Computed values

The Kᵢ defect in hafnium(IV) silicate (I4₁/amd, #141) (with the pure elements as reservoirs) was studied in HSE06 (remark: a lower state may be missing; not checked against measurements), where its formation energy with Fermi level in mid gap equals 5.50 eV, its most stable charge with Fermi level in mid gap equals 1 e and its formation energy with Fermi level at valence band top (charge +1) equals 1.89 eV.